Simulation summary

Ti-Ag-Ni-Ga compound TiAgNiGa [F$\bar{4}$3m] | PET-OMat-S (machine-learned potential) | formation energy -0.22 eV per atom
Se$_{3}$SnTe$_{3}$Ti$_{2}$ [P3m1] | HSE06+D3(BJ) (remark: doubtful: it includes the strain energy of another functional's geometry) | formation energy -0.73 eV per atom
AuNiSn4 [I-4m2] | BEEF-vdW | formation energy 0.04 eV per atom
Na-Ga compound Na$_{3}$Ga [P4/mmm] | HSE | formation energy 0.06 eV per atom
thallium bismuth fluoride TlBiF$_{6}$ [R$\bar{3}$] | HSE (remark: doubtful: it includes the strain energy of another functional's geometry) | formation energy -1.95 eV per atom
manganese iron silicide MnFeSi [Cm] | GGA-PBEsol | formation energy -0.51 eV per atom
tantalum molybdenum telluride Ta$_{4}$MoTe$_{10}$ [R3m] | rVV10 | formation energy -0.22 eV per atom
C$_{12}$H$_{12}$N$_{2}$Te$_{2}$ [P$\bar{1}$] | rVV10 | formation energy -0.03 eV per atom
Ti-Ga compound Ti$_{3}$Ga [I4/mmm] | r²SCAN | formation energy -0.35 eV per atom
Pb2CoSbO6 [Fm-3m] | GGA-PBEsol | formation energy -1.16 eV per atom
Hf-Pt compound Hf$_{3}$Pt [Pm$\bar{3}$n] | r2SCAN-L | formation energy -0.49 eV per atom
GeO$_{2}$Pb$_{6}$Si [P4/mmm] | HSE | formation energy 0.00 eV per atom